ωB97X-D3(BJ) run on reactant complex (RC) of the silylation AlF₃(g) + Si₂Cl₆(g) → Al(SiCl₃)F₂(g) + SiCl₃F(g), spin singlet finished: d(Si–F) for the bond formed by the reaction = 2.93 angstrom, Mayer bond order for the silicon–fluorine bond established in the course of the reaction = 0.04
ωB97X-D3(BJ) run on product complex for the gas-phase ligand-exchange reaction HfH₃F + SiH₄ → HfH₄ + SiH₃F, spin singlet finished: d(Si–F) for the bond formed by the reaction = 1.62 angstrom, Mayer bond order for the silicon–fluorine bond established in the course of the reaction = 1.08
ωB97X-D3(BJ) run on the gas-phase insertion SiF4 + SiHCl → SiHClFSiF3 finished: Si–F distance in the product (broken bond) = 3.21 angstrom, Mayer bond index for the cleaved Si-F bond in the product = 0.00, Si-Si distance (new bond in the product) = 2.33 Å, Si-Si Mayer bond order (new bond in the product) = 0.90, interatomic distance R(Si-F) of the newly created bond in the product = 1.60 angstrom, MBO(Si–F) for the new bond in the product = 1.13
ωB97X-D3(BJ) run on product complex for the gas-phase ligand-exchange reaction ZrHF₃ + SiH₄ → ZrH₂F₂ + SiH₃F, spin singlet finished: d(Si–F) for the bond formed by the reaction = 1.66 angstrom, Mayer bond order for the silicon–fluorine bond established in the course of the reaction = 0.85
ωB97X-D3(BJ) run on homogeneous gas reaction SiF₄ + GeH₂ → GeH₂FSiF₃ (bond insertion) finished: Si–F distance in the product (broken bond) = 3.29 angstrom, Mayer bond index for the cleaved Si-F bond in the product = 0.03, interatomic distance R(Si-Ge) of the newly created bond in the product = 2.37 angstrom, MBO(Si–Ge) for the new bond in the product = 0.93, interatomic distance R(Ge-F) of the newly created bond in the product = 1.75 angstrom, MBO(Ge–F) for the new bond in the product = 0.92